LaUBe26 (F432, No. 209)
functional: r²SCAN
ħω_p: 3.14 eV
Fermi velocity vF (rms): 4.42 ×10⁵ m/s
bulk resistivity × electron mean free path: 24.4 ×10⁻¹⁶ Ω m²
transport spin polarization Pt: -41 %

LaMn2C2 (I4/mmm, No. 139)
functional: r²SCAN
ħω_p: 3.71 eV
Fermi velocity vF (rms): 3.81 ×10⁵ m/s
bulk resistivity × electron mean free path: 14.8 ×10⁻¹⁶ Ω m²
ωp,min: 3.11 eV
largest principal plasma frequency: 3.98 eV
ρλ along the most favorable axis: 13.3 ×10⁻¹⁶ Ω m²

ordered Mg1.5Zn2.5Ga (C2/c, No. 15)
functional: r²SCAN
ħω_p: 5.35 eV
Fermi velocity vF (rms): 8.11 ×10⁵ m/s
bulk resistivity × electron mean free path: 15.0 ×10⁻¹⁶ Ω m²
ωp,min: 4.67 eV
largest principal plasma frequency: 5.93 eV
ρλ along the most favorable axis: 13.1 ×10⁻¹⁶ Ω m²

RuAlSi (P-1, No. 2)
functional: r²SCAN
ħω_p: 1.76 eV
Fermi velocity vF (rms): 4.03 ×10⁵ m/s
bulk resistivity × electron mean free path: 73.9 ×10⁻¹⁶ Ω m²
ωp,min: 1.51 eV
largest principal plasma frequency: 1.98 eV
ρλ along the most favorable axis: 64.0 ×10⁻¹⁶ Ω m²

Pt3Ga2Bi (Cmcm, No. 63)
functional: r²SCAN
ħω_p: 5.13 eV
Fermi velocity vF (rms): 7.16 ×10⁵ m/s
bulk resistivity × electron mean free path: 14.3 ×10⁻¹⁶ Ω m²
ωp,min: 4.63 eV
largest principal plasma frequency: 5.48 eV
ρλ along the most favorable axis: 12.4 ×10⁻¹⁶ Ω m²

C22H12Br4FeO2S16 (P1, No. 1)
functional: r2SCAN+rVV10
ħω_p: 0.65 eV
Fermi velocity vF (rms): 1.47 ×10⁵ m/s
bulk resistivity × electron mean free path: 211 ×10⁻¹⁶ Ω m²
ωp,min: 0.04 eV
largest principal plasma frequency: 1.09 eV
ρλ along the most favorable axis: 79.4 ×10⁻¹⁶ Ω m²

Pd3As2 (Ibam, No. 72)
functional: r²SCAN
ħω_p: 4.52 eV
Fermi velocity vF (rms): 5.91 ×10⁵ m/s
bulk resistivity × electron mean free path: 15.9 ×10⁻¹⁶ Ω m²
ωp,min: 4.06 eV
largest principal plasma frequency: 5.07 eV
ρλ along the most favorable axis: 13.2 ×10⁻¹⁶ Ω m²

CaAg3Ge2 (Immm, No. 71)
functional: r²SCAN
ħω_p: 4.19 eV
Fermi velocity vF (rms): 5.98 ×10⁵ m/s
bulk resistivity × electron mean free path: 17.8 ×10⁻¹⁶ Ω m²
ωp,min: 3.50 eV
largest principal plasma frequency: 4.83 eV
ρλ along the most favorable axis: 13.4 ×10⁻¹⁶ Ω m²